Simulation summary

We ran r²SCAN on Sc2Au6In [C2/m, monoclinic] and found that its interband ε2 (3 eV) is 13 and its interband ε2 (5 eV) is 9.8.
When TaRhB2 [Pnma, orthorhombic] is calculated with r²SCAN, the interband ε2 (3 eV) is 15 and the interband ε2 (5 eV) is 11.
We ran r²SCAN on Ta4GeB3 [P6_3/mmc, hexagonal] and found that its interband ε2 (3 eV) is 16 and its interband ε2 (5 eV) is 12.
When HfTiRu [Amm2, orthorhombic] is calculated with r²SCAN, the interband ε2 (0.5 eV) is 53, the interband ε2 (0.75 eV) is 41, the interband ε2 (1 eV) is 29, the interband ε2 (1.25 eV) is 31, the interband ε2 (1.5 eV) is 34 and the interband ε2 (2 eV) is 28.
We ran r²SCAN+rVV10 on Sr2Pd4AgBi3 [P-4m2, tetragonal] and found that its interband ε2 (3 eV) is 8.2 and its interband ε2 (5 eV) is 6.4.
We ran r²SCAN on VRh2 [Pnma, orthorhombic] and found that its interband ε2 (3 eV) is 33 and its interband ε2 (5 eV) is 8.7.
When LaMgAu4Sn2 [R-3m] is calculated with r²SCAN, the interband ε2 (3 eV) is 15 and the interband ε2 (5 eV) is 5.5.
When BaCaNi [P2_1/m, monoclinic] is calculated with r²SCAN+rVV10, the interband ε2 (3 eV) is 6.3 and the interband ε2 (5 eV) is 2.5.
When AgAu2AlTe4 [I-42m, tetragonal] is calculated with r²SCAN+rVV10, the interband ε2 (0.5 eV) is 29, the interband ε2 (0.75 eV) is 26, the interband ε2 (1 eV) is 13, the interband ε2 (1.25 eV) is 6.0, the interband ε2 (1.5 eV) is 3.4 and the interband ε2 (2 eV) is 0.95.
When AgNiS2 [R-3m, rhombohedral] is calculated with r²SCAN, the interband ε2 (3 eV) is 7.8 and the interband ε2 (5 eV) is 6.4.
We ran r²SCAN on SrAu10Ga2 [Fmmm, orthorhombic] and found that its interband ε2 (0.5 eV) is 94, its interband ε2 (0.75 eV) is 74, its interband ε2 (1 eV) is 57, its interband ε2 (1.25 eV) is 41, its interband ε2 (1.5 eV) is 29 and its interband ε2 (2 eV) is 16.
When Y3Mg3IrZn2 [P-62m, hexagonal] is calculated with r²SCAN, the interband ε2 (3 eV) is 9.5 and the interband ε2 (5 eV) is 6.6.